First-principles data

Calculations on free-standing TiO2 in the rutile structure (P42/mnm, (110) slab, thickness = 4 cation layers) (2×1 supercell, 2 HF adsorbed on each surface per 38 Å² cell) with r2SCAN+rVV10 (remark: not checked against measurements) yield a mean nearest-neighbor cation–anion distance in cation layer 1 from the surface (two-face average) of 1.936 Å and a mean nearest-neighbor cation–anion distance in cation layer 2 from the surface (two-face average) of 1.949 Å.
Calculations on the reaction MoO2Cl2 → MoOCl* + O* + Cl* (in which further bonds part too) on bare Mo(110) (1.12 nm² cell, gas at 10 Pa) with transition-state theory on optB88-vdW//r2SCAN+rVV10 (remark: r2SCAN+rVV10 missed its lab check on sticking probabilities; a higher saddle may lie on the way; a lower path may exist; a structure isn't fully relaxed; other bonds change too; the adsorbed molecule has a nearly broken bond; with estimated vibrations) yield a base-10 logarithm of the per-site net rate in s⁻¹ at 150 °C, assuming no competing reactions of 4.3, a base-10 logarithm of the per-site net rate in s⁻¹ at 250 °C, assuming no competing reactions of 4.2, a base-10 logarithm of the per-site net rate in s⁻¹ at 350 °C, assuming no competing reactions of 4.2 and a base-10 logarithm of the per-site net rate in s⁻¹ at 450 °C, assuming no competing reactions of 4.1.
Calculations on monoclinic (P21/c) ZrO2 with Sc on 3.12% of the cation sites and Nb on 3.12% of the cation sites (stress-free, one quasi-random Zr30ScNbO64 cell) with HSE06 on r2SCAN+rVV10 geometries (remark: not checked against measurements) yield a highest occupied level relative to that of the polar Pca2_1 phase, aligned at the anions of 0.00 eV and a conduction-band-minimum shift from the polar Pca21 phase's value, anion-aligned of -0.07 eV.
With HISS, we obtain for a stack of pseudomorphic Al0.25Ga0.75N on GaN(0001) (interface 2, the N face, (000-1), of GaN against Al0.25Ga0.75N) (remark: the alloy is an ordered stand-in; the same calculation in HSE06 missed its lab check) a valence band offset (VBM of GaN less that of Al0.25Ga0.75N) of 0.24 eV.
With HSE06 (relaxed in HSE06), we obtain for interstitial H in amorphous In-Ga-Zn oxide (In:Ga:Zn = 3:1:2) (24 sampled sites that can trap electrons, Fermi level at the conduction band minimum) (remark: a learned potential made the glass) a fraction of sites for which q = +1 is the stable charge state of 100 %.
With HSE06 on r2SCAN+rVV10 geometries, we obtain for an isolated slab with 6 metal-atom layers built from bulk P42/nmc Hf0.5Zr0.5O2 in the (110) orientation (3.6 × 3.6 × 5.2 Å cell setting, Hf/Zr ordered in alternate layers, 1 excess O bound as peroxide per 26 Å² of each surface) (remark: not checked against measurements; it may have no barrier to the lower form; only metastable; the k-mesh can miss a band edge) an IE (higher-E_vac face) of 8.19 eV, an IE (lower-E_vac face) of 8.11 eV, a higher-vacuum-level-side electron affinity of 2.98 eV, an electron affinity (EA) on the lower-vacuum-level side of 2.89 eV and a calculated VBM–CBM gap (counting any surface states) of 5.21 eV.
Calculations on gaseous IrO(OH) (name: hydroxooxoiridium) with ωB97M-V without VV10//ωB97X-D3(BJ) (remark: not checked against measurements) yield a static electronic polarizability (α_xx + α_yy + α_zz)/3 of 6.74 Å3.
Calculations on a C atom (in C10H14InO4; bonded to 3 H and C; one of 4 alike) of the adsorbed product of the step O-H* + In(acac)3 → O-In(acac)2* + Hacac on OH-terminated amorphous InGaZnO4 (6.9 OH nm⁻²) (areal coverage of 0.86 per square nanometer) with r2SCAN ΔSCF on r2SCAN+rVV10 geometries (remark: its lab check passed, but had no case like this; one small patch, and a learned potential made the glass; the surface is metastable, as it has a lower form; the product may have lower forms) yield a C 1s binding energy (referenced to the vacuum level of the adsorbate-free surface, calibrated to one measured line) of 289.86 eV.
With ωB97X-D3(BJ), we obtain for the transition state for the gas-phase ligand-exchange reaction Co(CH2CHCH2)(CO)3 + SiH2Cl2 → CoH(CO)3 + SiHCl2CH2CHCH2 (singlet reaction channel) an absolute value of the imaginary frequency of 205 cm-1, a Co–Si bond length (additional bond between the reactants) of 2.35 Å, a MBO of the extra Co–Si bond between the two reactants of 0.56 and a sum of Hirshfeld atomic charges Σq over the fragment from reactant 1 of 0.13 e.
With optB88-vdW//rev-vdW-DF2, we obtain for SiH2SiH2 adsorbed on the Si-precovered (12.8 nm⁻²), Co/Si-terminated (100) surface of CoSi (in-plane cell area 1.17 nm²) (remark: the same calculation in rev-vdW-DF2 missed its lab check on clean surfaces; the surface itself rearranges) a formation energy ΔE_f with respect to gaseous SiH4 and H2 of -0.83 eV and an adsorption energy difference from the bare surface (positive if weaker) of 1.00 eV.
Calculations on the N2 adsorbate on Ru(10-11) with detailed balance with unit sticking on r2SCAN+rVV10//rev-vdW-DF2 (remark: the same calculation in rev-vdW-DF2 missed its lab check on binding energies) yield a log10 of the rate constant for desorption in s⁻¹ at 200 °C of 5.6, a log10 of the rate constant for desorption in s⁻¹ at 300 °C of 7.5 and a log10 of the rate constant for desorption in s⁻¹ at 400 °C of 8.8.
With r2SCAN meta-GGA, we obtain for a Zn atom (bonded to 4 O; 2.35 Å from the defect) at interstitial H (charge -1; as a hydroxyl; nearest metals Zn at 2.4 Å, In at 2.5 Å, Zn at 2.6 Å, In at 2.6 Å and Zn at 2.8 Å) in amorphous In-Zn mixed oxide with a molar In-to-Zn ratio of 1:3 (remark: such values missed their lab check; a learned potential made the glass; metals trap two of the electrons, and in HSE06 such forms are almost never as stable as charge +1; includes a lasting rearrangement of the glass) an electric quadrupole interaction constant C_Q(⁶⁷Zn) of -17.3 MHz and an asymmetry parameter η of the electric field gradient tensor of 0.30.
Calculations on one impact of a neutral 35 eV Ar atom on free sheet of graphene (perpendicular impact on a slab at 0 K, lateral offsets of 1.10 and 1.11 Å from two uppermost C atoms, depth positive below the highest host atom and negative above) with r2SCAN molecular dynamics (remark: one trajectory, not a mean) yield a projectile depth after 1 fs of -3.22 Å, a projectile depth after 6 fs of -2.57 Å, a projectile depth after 11.1 fs of -1.92 Å, a projectile depth after 16.7 fs of -1.29 Å, a projectile depth after 19.5 fs of -1.04 Å and a projectile depth after 27.1 fs of -0.63 Å.
With B2GP-PLYP-D3(BJ)//ωB97X-D3(BJ), we obtain for gaseous B(SiH3)2⁻ (triplet, anion of: bis(silyl)boron) (remark: the singlet is spin-contaminated, so the true gap is probably about twice this) a singlet–triplet electronic energy gap (E_S − E_T) of 0.24 eV.
With rev-vdW-DF2 on r2SCAN+rVV10 geometries, we obtain for one sodium atom on a suspended hexagonal BN single layer with a four-atom nanopore centred on a missing N site, its three neighbours also missing (remark: not checked against measurements; leaving the opening costs more; this method shows no barrier at that structure) a barrier to cross the sheet from its landing position of -0.02 eV.
Calculations on the gas-phase reaction AuMe(OH2) → AuMe + H2O with PBE0-D3(BJ) yield a R(Au-O_LG) in the reactant, LG = leaving group of 2.228 Å, a total Wiberg-Mayer bond index to the leaving ligand of 0.17, a relaxed bond stiffness (inverse compliance) of the bond being cleaved of 84 N/m, a Σq_Bader over the atoms of the leaving ligand, reactant state of 0.09 e and a bond snapping energy (electronic, unrelaxed fragments) of 73 kJ/mol.